Crystal	System	Theory	Remark	Result
a free-standing (-111) film of 4 cation layers cut from monoclinic (P21/c) ZrO2	bare	one-shot HSE06 on r2SCAN+rVV10 orbitals and geometries	not checked against measurements; the k-mesh can miss a band edge	electron affinity from the bulk CBM, averaged over both surfaces 2.58 eV
free-standing (110) slab of monoclinic (P21/c) HfO2 with 3 cation layers	uncovered surfaces	r2SCAN+rVV10	not checked against measurements; it may have no barrier to the lower form; only metastable; the k-mesh can miss a band edge	electron affinity (EA) from the bulk conduction band minimum, higher-vacuum-level face 1.57 eV; electron affinity (EA) based on the bulk conduction band edge, on the side where the vacuum level is lower 1.46 eV
unsupported (110) thin film of I41/amd anatase TiO2 with a thickness of 13 metal-atom layers	uncovered surfaces	r2SCAN+rVV10	not checked against measurements; the k-mesh can miss a band edge	electron affinity from the bulk CBM, averaged over both surfaces 4.78 eV
a free-standing (-101) film of 8 cation layers cut from monoclinic (P21/c) Hf0.5Zr0.5O2	Hf and Zr in alternate planes, with 1 × (O replaced by 2 F) on each face per 35 Å² cell	one-shot HSE06 on r2SCAN+rVV10 orbitals and geometries	not checked against measurements; the k-mesh can miss a band edge	electron affinity from the bulk CBM, averaged over both surfaces 3.95 eV